First-principles data

4H-SiC, Al incorporated on the Si sublattice neighboring Al incorporated on the Si sublattice, 4H polytype, charge -1, spin 1/2, on the hexagonal site of Si and the hexagonal site of Si, about Cs symmetry, nucleus: C with 2 Si at 1.83 to 1.84 Å and 2 Al at 2.00 Å, with the most spin by hybrid DFT (HSE06) -> ¹³C hyperfine tensor eigenvalue with the smallest absolute value -9.12 MHz, middle principal component of the carbon-13 HFC tensor (ordered by magnitude) -9.62 MHz, A(¹³C) principal value (largest in magnitude) 95.2 MHz, core-polarization correction to the ¹³C Fermi-contact hyperfine coupling -40.3 MHz
C [Fd-3m, cubic], Sb substitutional, charge 0, spin 1/2, about C3v symmetry, nucleus: C with 4 C at 1.53 to 1.55 Å, 4.39 Å from the atom with the most spin, mean of 3 alike by hybrid DFT (HSE06) (remark: the cell is far too small for this state) -> ¹³C hyperfine tensor eigenvalue with the smallest absolute value 39.1 MHz, middle principal component of the carbon-13 HFC tensor (ordered by magnitude) 39.2 MHz, A(¹³C) principal value (largest in magnitude) 40.5 MHz, core-polarization correction to the ¹³C Fermi-contact hyperfine coupling 0.92 MHz